Computed values

CoSrF₆ in #166, uniaxial [1-100] strain of +1.5% by PET-OMat-S (machine-learned potential) => lowest zone-center optical phonon frequency (negative if imaginary) -52.24 cm^-1
GeSi₃ in #9, uniaxially strained by +3% along [100], zero transverse strain by MS-B86bl => D(E) averaged from about 0.2 eV below to about 0.2 eV above EF 0.037 states/eV per atom